Sc2Zr2O7 (C2/m) by rigid-ion Morse (force field) (remark: without LO-TO splitting) -> highest optical phonon frequency at Γ 1133 cm^-1